Calculated properties

r²SCAN+rVV10, for the best-conducting or the mean polarisation predicts that orthorhombic PdSe2 (Pbca) has an interband onset energy (interband ε₂ = 1, best-conducting or average polarisation) of 0.77 eV.

r²SCAN+rVV10, for the best-conducting or the mean polarisation predicts that BaSbF (P4/nmm) has an interband onset energy (interband ε₂ = 1, best-conducting or average polarisation) of 0.49 eV.

r²SCAN, for the best-conducting or the mean polarisation predicts that PbNb3S6 (P63/mcm) has an interband onset energy (interband ε₂ = 1, best-conducting or average polarisation) of 0.34 eV and a lowest plasmon energy for the most conductive or the average polarisation of 0.77 eV.

r²SCAN+rVV10, for the best-conducting or the mean polarisation predicts that Li2BC (#160) has an interband onset energy (interband ε₂ = 1, best-conducting or average polarisation) of 2.94 eV and a lowest plasmon energy for the most conductive or the average polarisation of 2.57 eV.

r²SCAN+rVV10, for the best-conducting or the mean polarisation predicts that RbYI3 (#194) has an interband onset energy (interband ε₂ = 1, best-conducting or average polarisation) of 0.45 eV and a lowest plasmon energy for the most conductive or the average polarisation of 1.67 eV.

r²SCAN, for the best-conducting or the mean polarisation predicts that SrCaCu2O4 (#139) has an interband onset energy (interband ε₂ = 1, best-conducting or average polarisation) of 2.00 eV.

r²SCAN, for the best-conducting or the mean polarisation gives CaAlSi3 (#156) (wavelength: 200, thickness: 10) an interband onset energy (interband ε₂ = 1, best-conducting or average polarisation) of 0.53 eV.

r²SCAN+rVV10, for the best-conducting or the mean polarisation gives K2BH4 (#156) an interband onset energy (interband ε₂ = 1, best-conducting or average polarisation) of 6.94 eV and a lowest plasmon energy for the most conductive or the average polarisation of 2.12 eV.

r²SCAN+rVV10, for the best-conducting or the mean polarisation gives RbHfS2 (#194) an interband onset energy (interband ε₂ = 1, best-conducting or average polarisation) of 2.38 eV and a lowest plasmon energy for the most conductive or the average polarisation of 1.84 eV.

r²SCAN+rVV10, for the best-conducting or the mean polarisation predicts that RbTh2Se6 (#71) has an interband onset energy (interband ε₂ = 1, best-conducting or average polarisation) of 1.58 eV and a lowest plasmon energy for the most conductive or the average polarisation of 12.12 eV.

r²SCAN+rVV10, for the best-conducting or the mean polarisation predicts that Ca2TaON2 (#164) has an interband onset energy (interband ε₂ = 1, best-conducting or average polarisation) of 1.50 eV and a lowest plasmon energy for the most conductive or the average polarisation of 1.65 eV.

r²SCAN+rVV10, for the best-conducting or the mean polarisation gives BaMg2IrH8 (R-3m) an interband onset energy (interband ε₂ = 1, best-conducting or average polarisation) of 0.44 eV and a lowest plasmon energy for the most conductive or the average polarisation of 2.05 eV.

r²SCAN+rVV10, for the best-conducting or the mean polarisation predicts that Na2AlO2 (R-3m) has an interband onset energy (interband ε₂ = 1, best-conducting or average polarisation) of 8.47 eV and a lowest plasmon energy for the most conductive or the average polarisation of 2.97 eV.

r²SCAN, for the best-conducting or the mean polarisation predicts that distrontium cuprate (#71) has an interband onset energy (interband ε₂ = 1, best-conducting or average polarisation) of 2.93 eV and a lowest plasmon energy for the most conductive or the average polarisation of 2.10 eV.

r²SCAN+rVV10, for the best-conducting or the mean polarisation predicts that RbPdH2 (P4/mmm) has an interband onset energy (interband ε₂ = 1, best-conducting or average polarisation) of 2.14 eV and a lowest plasmon energy for the most conductive or the average polarisation of 2.15 eV.

r²SCAN, for the best-conducting or the mean polarisation predicts that ScBe2P2 (#164) has an interband onset energy (interband ε₂ = 1, best-conducting or average polarisation) of 0.50 eV and a lowest plasmon energy for the most conductive or the average polarisation of 18.78 eV.

r²SCAN+rVV10, for the best-conducting or the mean polarisation predicts that YBCl (#63) has an interband onset energy (interband ε₂ = 1, best-conducting or average polarisation) of 1.97 eV and a lowest plasmon energy for the most conductive or the average polarisation of 1.97 eV.

r²SCAN+rVV10, for the best-conducting or the mean polarisation predicts that BaGe2F (#129) has an interband onset energy (interband ε₂ = 1, best-conducting or average polarisation) of 0.54 eV and a lowest plasmon energy for the most conductive or the average polarisation of 9.45 eV.

r²SCAN, for the best-conducting or the mean polarisation predicts that BaAlSi (#187) has an interband onset energy (interband ε₂ = 1, best-conducting or average polarisation) of 0.68 eV and a lowest plasmon energy for the most conductive or the average polarisation of 11.22 eV.

r²SCAN, for the best-conducting or the mean polarisation gives Mg2PdP (#225) an interband onset energy (interband ε₂ = 1, best-conducting or average polarisation) of 0.75 eV and a lowest plasmon energy for the most conductive or the average polarisation of 14.11 eV.

r²SCAN+rVV10, for the best-conducting or the mean polarisation predicts that Y2SnC (P63/mmc) has an interband onset energy (interband ε₂ = 1, best-conducting or average polarisation) of 0.79 eV and a lowest plasmon energy for the most conductive or the average polarisation of 13.46 eV.

r²SCAN+rVV10, for the best-conducting or the mean polarisation predicts that Lu2SbCl2 (#164) has an interband onset energy (interband ε₂ = 1, best-conducting or average polarisation) of 1.17 eV and a lowest plasmon energy for the most conductive or the average polarisation of 13.90 eV.

r²SCAN, for the best-conducting or the mean polarisation predicts that Y3GeC (#221) has an interband onset energy (interband ε₂ = 1, best-conducting or average polarisation) of 0.52 eV.

r²SCAN, for the best-conducting or the mean polarisation gives TlBa2TeO6 (Fm-3m) an interband onset energy (interband ε₂ = 1, best-conducting or average polarisation) of 1.83 eV and a lowest plasmon energy for the most conductive or the average polarisation of 1.35 eV.